crystal & space group & case & functional & remark & result \\
\hline
Ni$_2$B & I4/mcm & (211) slab & the study of adsorption in HSE06 (starting from r²SCAN's structures) & - & adsorption energy E$_{ads}$ of H at the HSE06 level -0.68 eV; ΔE$_{ads}$(CO) at the HSE06 level -1.79 eV; HSE06 adsorption energy of H relative to that of CO 1.11 eV \\
CdCu$_2$Rh$_2$Mg$_3$Sb$_4$ & Pm & (100) slab & the study of adsorption in HSE06 (starting from r²SCAN+rVV10's structures) & - & adsorption energy E$_{ads}$ of H at the HSE06 level -0.25 eV \\
Al$_6$C$_3$N$_2$ & R$\bar{3}$m & (0001) slab & the study of adsorption in HSE06 (starting from r²SCAN's structures) & at this coverage & adsorption energy E$_{ads}$ of H at the HSE06 level 1.03 eV \\
Ni2Sn5 & P4/nmm & (001) surface & the study of adsorption in HSE06 (starting from r²SCAN's structures) & - & adsorption energy E$_{ads}$ of H at the HSE06 level 0.49 eV \\
B1 YP & - & (100) slab & the study of adsorption in HSE06 (starting from r²SCAN's structures) & - & adsorption energy E$_{ads}$ of H at the HSE06 level 0.70 eV; ΔE$_{ads}$(CO) at the HSE06 level -0.41 eV; HSE06 adsorption energy of H relative to that of CO 1.11 eV \\
Al$_2$Ga$_2$Rh$_2$Mn & R$\bar{3}$m & (01$\bar{1}$5) slab & the study of adsorption in HSE06 (starting from r²SCAN's structures) & - & adsorption energy E$_{ads}$ of H at the HSE06 level -0.35 eV \\
Ba3GaSe5 & C2/m & (11-1) surface, slab: large & the study of adsorption in HSE06 (starting from r²SCAN+rVV10's structures) & - & adsorption energy E$_{ads}$ of H at the HSE06 level 0.19 eV \\
Sc3Hf5N8 & R-3m & (01-12) surface & the study of adsorption in HSE06 (starting from r²SCAN's structures) & on one of two sides that nearly tie & adsorption energy E$_{ads}$ of H at the HSE06 level -0.60 eV \\
V$_2$Se$_9$ & C2/c & (010) slab & the study of adsorption in HSE06 (starting from r²SCAN+rVV10's structures) & - & adsorption energy E$_{ads}$ of H at the HSE06 level 0.90 eV \\
Ta$_2$ZrN$_4$ & Cmcm & (023) slab & the study of adsorption in HSE06 (starting from r²SCAN's structures) & - & adsorption energy E$_{ads}$ of H at the HSE06 level -1.18 eV \\
VRb$_2$Se$_3$ & C2/m & (11$\bar{1}$) slab, slab: large & the study of adsorption in HSE06 (starting from r²SCAN+rVV10's structures) & - & adsorption energy E$_{ads}$ of H at the HSE06 level -0.03 eV \\
Al$_2$Ti & C2/m & (001) slab & the study of adsorption in HSE06 (starting from r²SCAN's structures) & - & adsorption energy E$_{ads}$ of H at the HSE06 level -0.57 eV; adsorption energy E$_{ads}$ of N at the HSE06 level -1.54 eV; difference in adsorption energies (H minus N) at the HSE06 level 0.97 eV \\
ScNb2C3 & P-3m1 & (01-12) surface & the study of adsorption in HSE06 (starting from r²SCAN's structures) & - & adsorption energy E$_{ads}$ of H at the HSE06 level -0.80 eV \\
In$_2$MgSiP$_4$ & I$\bar{4}$2m & (102) slab, slab: large & the study of adsorption in HSE06 (starting from r²SCAN+rVV10's structures) & - & adsorption energy E$_{ads}$ of H at the HSE06 level -0.07 eV \\
K2VSbSe2S3 & Ama2 & (120) surface & the study of adsorption in HSE06 (starting from r²SCAN+rVV10's structures) & - & adsorption energy E$_{ads}$ of H at the HSE06 level -0.21 eV \\
RhIr2S4 & C2/m & (100) surface & the study of adsorption in HSE06 (starting from r²SCAN+rVV10's structures) & - & adsorption energy E$_{ads}$ of H at the HSE06 level -1.08 eV; adsorption energy E$_{ads}$ of S at the HSE06 level -0.88 eV; difference in adsorption energies (H minus S) at the HSE06 level -0.20 eV \\
Pd$_4$S & P$\bar{4}$2$_1$c & (112) slab & the study of adsorption in HSE06 (starting from r²SCAN's structures) & - & adsorption energy E$_{ads}$ of H at the HSE06 level -0.67 eV \\
GaZn$_3$Ni$_5$As & R3m & (0001) slab & the study of adsorption in HSE06 (starting from r²SCAN+rVV10's structures) & on one of two sides that nearly tie & adsorption energy E$_{ads}$ of H at the HSE06 level -0.44 eV \\
9R-SiC & R3m & (11$\bar{2}$0) slab, slab: large & the study of adsorption in HSE06 (starting from r²SCAN's structures) & - & adsorption energy E$_{ads}$ of H at the HSE06 level -0.98 eV \\
Al$_2$ZnGeP$_4$ & I$\bar{4}$2m & (102) slab, slab: large & the study of adsorption in HSE06 (starting from r²SCAN's structures) & - & adsorption energy E$_{ads}$ of H at the HSE06 level -0.26 eV \\
Hf$_3$Sc$_2$C$_2$N$_3$ & I4/mmm & (001) slab & the study of adsorption in HSE06 (starting from r²SCAN's structures) & - & adsorption energy E$_{ads}$ of H at the HSE06 level 0.16 eV \\
Pd$_6$Ge$_2$Te & P$\bar{6}$2c & (10$\bar{1}$2) slab & the study of adsorption in HSE06 (starting from r²SCAN+rVV10's structures) & - & adsorption energy E$_{ads}$ of H at the HSE06 level -0.30 eV \\
wurtz-stannite FeCu$_2$SiS$_4$ & - & (010) slab & the study of adsorption in HSE06 (starting from r²SCAN's structures) & - & adsorption energy E$_{ads}$ of H at the HSE06 level 1.33 eV \\
CaNdAlO4 & Pnma & (121) surface & the study of adsorption in HSE06 (starting from r²SCAN's structures) & - & adsorption energy E$_{ads}$ of H at the HSE06 level -0.21 eV \\
Zr3N2 & R-3c & (01-12) surface & the study of adsorption in HSE06 (starting from r²SCAN's structures) & - & adsorption energy E$_{ads}$ of H at the HSE06 level -1.24 eV; adsorption energy E$_{ads}$ of N at the HSE06 level -2.31 eV; difference in adsorption energies (H minus N) at the HSE06 level 1.07 eV \\
ZrSiSb & P4/nmm & (001) surface & the study of adsorption in HSE06 (starting from r²SCAN's structures) & - & adsorption energy E$_{ads}$ of H at the HSE06 level -0.23 eV \\
VGaF$_5$ & C2/c & (10$\bar{1}$) slab, slab: large & the study of adsorption in HSE06 (starting from r²SCAN's structures) & - & adsorption energy E$_{ads}$ of H at the HSE06 level 0.48 eV \\
Zn3MoN4 & P-43m & (100) surface, slab: large & the study of adsorption in HSE06 (starting from r²SCAN's structures) & - & adsorption energy E$_{ads}$ of H at the HSE06 level -0.61 eV \\
AuPdMo$_4$N$_2$ & P2/m & (001) slab & the study of adsorption in HSE06 (starting from r²SCAN's structures) & - & adsorption energy E$_{ads}$ of H at the HSE06 level -0.24 eV \\
Al$_2$Cu$_3$Ca & Pnma & (101) slab & the study of adsorption in HSE06 (starting from r²SCAN's structures) & - & adsorption energy E$_{ads}$ of H at the HSE06 level -0.68 eV; adsorption energy E$_{ads}$ of N at the HSE06 level -0.63 eV; difference in adsorption energies (H minus N) at the HSE06 level -0.05 eV \\
Zr12BC6N5 & P-3m1 & (01-11) surface & the study of adsorption in HSE06 (starting from r²SCAN's structures) & - & adsorption energy E$_{ads}$ of H at the HSE06 level -0.67 eV; adsorption energy E$_{ads}$ of N at the HSE06 level -0.85 eV; difference in adsorption energies (H minus N) at the HSE06 level 0.18 eV \\
AlIn$_3$As$_4$ & P$\bar{4}$3m & (100) slab & the study of adsorption in HSE06 (starting from r²SCAN+rVV10's structures) & - & adsorption energy E$_{ads}$ of H at the HSE06 level 0.47 eV \\